Simulation summary

TlSc4N3 [P63/mmc] | DFT-HSE06 | phonon mean free path at 50% cumulative lattice thermal conductivity at 300 K (BTE, HSE06) 40.8 nm | HSE06-BTE ratio of four-phonon to total scattering for heat-conducting modes at T = 300 K 5.0 %